First-principles data

solid Li2(hmds)2(C4H10O)2 (C4H10O has SMILES CCOCC), molecular crystal, space group P-4n2, Z = 2 in the primitive cell
functional: rev-vdW-DF2
lowest optical phonon wavenumber at Γ: 30 cm-1